compound & functional & remark & log10 of the upper limit to the rate constant in s⁻¹ at 300 °C in 100 Pa of N2 \\
\hline
the gas-phase reaction WO2Br → WO2 + Br & a collision-limit estimate on ωB97M(2)//PBE0-D3(BJ) with Lindemann falloff & not checked against measurements & -23.7 \\
the gas-phase reaction Si2Cl6 → 2 SiCl3 & a collision-limit estimate on ωB97M(2)//PBE0-D3(BJ) with Lindemann falloff & not checked against measurements & -9.8 \\
gas-phase reaction PtO → Pt + O & a collision-limit estimate on r2SCAN-D4//PBE0-D3(BJ) with Lindemann falloff & not checked against measurements; spin-orbit coupling is treated only roughly; a ground state's spin is unsure & -30.7 \\
the gas-phase reaction AlH2(MeCp) → AlH3 + cyclo[C(CH2)CHCHCHCH] & transition-state theory on ωB97M(2)//PBE0-D3(BJ) with Lindemann falloff & the same calculation in ωB97M-V missed its lab check on main-group rates; the saddle lies below the separated products; a bond opens before this saddle, over an unknown barrier & -5.1 \\
gas-phase reaction Al(EtCp)I2 → Al(EtCp)I + I & a collision-limit estimate on r2SCAN-D4//PBE0-D3(BJ) with Lindemann falloff & not checked against measurements & -10.4 \\
gas-phase reaction SiCl(CH3)3 → SiCl(CH3)2 + CH3 & a collision-limit estimate on PBE0-D3(BJ) with Lindemann falloff & not checked against measurements & -15.1 \\
gas-phase reaction BH2OH → BHOH + H & a collision-limit estimate on ωB97M(2)//PBE0-D3(BJ) with Lindemann falloff & not checked against measurements & -25.9 \\
gas-phase reaction TaH3Cp2 → TaHCp2 + H2 & a collision-limit estimate on r2SCAN-D4//PBE0-D3(BJ) with Lindemann falloff & not checked against measurements; the products need a change of spin & 5.7 \\